Crystal  Space group  System  Method  Average DOS within approximately ±0.2 eV of the Fermi level [states/eV per atom]  Mean Fermi velocity ⟨vF⟩ [10⁵ m/s]  Spin polarization near EF [%]  Highest spin magnetic moment among all atomic sites [μ_B]
PdNi  P-3m1, #164  under biaxial strain of -3% in the (0001) plane  DFT (PBE)  1.790  2.386  -70.45  0.801